compound  symmetry  case  functional  remark  E_form [eV/atom]
BiSbSeTe2  -  free-standing 2D crystal  PBEsol  -  -0.17
Pb6Sn2Se3Te5  Amm2  -  AM05  -  -0.44
CaSn3Se4  #221  -  PBE  -  -0.84
Nb4FeSe8  C2/m  -  PBE  doubtful: it includes the strain energy of another functional's geometry  -0.75
Ga2HfMoO8  #8  -  WC  doubtful: it includes the strain energy of another functional's geometry  -2.24
Ga5N2Sb2As  #5  -  PBEsol  -  -0.12
Ga5N2PAs2  #8  -  PBE+D3  doubtful: it includes the strain energy of another functional's geometry  -0.26
Mg2GeO2Se2  #8  -  SevenNet-l3i5 (machine-learned potential)  -  -1.41
HfTa2C3  #164  -  PBEsol  -  -0.81
In3P2As  #156  -  r2SCAN  -  -0.37
HgZnSeTe  R3m  -  PBE+D3(BJ)  doubtful: it includes the strain energy of another functional's geometry  -0.25
Ge2N2O  #36  -  PBEsol  doubtful  -0.62
Co4Cu5Si3  #215  -  MACE-MPA-0 (machine-learned potential)  -  0.18
W2MoGe2Si4  #42  -  r2SCAN  -  -0.20
La6TiVO12  #189  -  WC  -  -3.13
BAlAsSb  #160  -  MACE-MPA-0 (machine-learned potential)  -  0.04
Mg4S3Te  #38  -  PBE  -  -1.23
TaW2  #164  -  r2SCAN  doubtful: it includes the strain energy of another functional's geometry  -0.07
L21 LuAu2In  -  -  PET-OMat-S (machine-learned potential)  -  -0.68
SnGeSi2O8  #1  -  SevenNet-l3i5 (machine-learned potential)  -  -2.11
In2SeS  #31  -  PET-OMat-S (machine-learned potential)  -  -0.50
Sr4Hf2ZrSnO12  #10  -  PBEsol  -  -3.20
Ta3Ti  #65  -  PET-MAD-S 1.6 (machine-learned potential)  -  0.03
Ca2ZrHfO6  #160  -  MACE-MPA-0 (machine-learned potential)  -  -3.37
SnCuO2  P4mm  -  SevenNet-0 (machine-learned potential)  doubtful: it includes the strain energy of another functional's geometry  -0.90
Sn2GeSe6  #12  free-standing 2D crystal, 1 layer  PBEsol+D3(BJ)  doubtful: it includes the strain energy of another functional's geometry  -0.14
HfPt2S6  P-31m  -  r2SCAN+D3(BJ)  -  -0.89
InGa3SbP3  R3m  -  PBEsol+D3(BJ)-ATM  -  -0.19
Bi2As2SeTe5  #10  -  LDA  doubtful: it includes the strain energy of another functional's geometry  -0.09
Li2TaNbO6  #146  -  SevenNet-l3i5 (machine-learned potential)  -  -2.59
LaIrSi3  I4mm  -  rVV10  doubtful: it includes the strain energy of another functional's geometry  -0.71
Al2Ga2MgZnO8  Imm2  -  r2SCAN+rVV10  -  -2.68